Sc4Ag2AuAl (space group R-3m) by vdW-DF3-opt2 => cell volume per atom 19.4 Å^3/atom
Bi1 Br6 Cs2 In1 (space group Fm-3m, No. 225) by r2SCAN meta-GGA => hole effective mass (harmonic mean over directions) 0.079 m0
CuPN2 (space group I-42d) by HSE06 hybrid DFT => calculated electronic band gap 3.36 eV
Cl6 Fe1 Tl1 (space group R-3, No. 148), parallel spins by HSE06 hybrid DFT => calculated electronic band gap 1.82 eV
MoW2Al6 (space group C222), at 6 GPa by r2SCAN meta-GGA => calculated electronic band gap 0.00 eV
C14H24N2NiO15P4 (space group C2/c, No. 15), under 0.5 GPa pressure by DFT-LDA => magnetic moment per atom 0.03 μB/atom
F6 Mn1 Ti1 (space group P-1, No. 2), -2% (010) biaxial strain by PBEsol+DMFT => long-time d-shell moment in the paramagnet (maximum over sites) 4.891 μB, largest unscreened (instantaneous) d-shell local moment 4.902 μB
Mo1 S1 Se2 Te1 W1 (space group P3m1, No. 156), +2% (0001) biaxial strain, out-of-plane dimension fixed by rev-vdW-DF2 => ΔE vs. the undeformed cell 10.66 meV per atom, mean in-plane stress σ∥ (positive = tensile) 3.961 GPa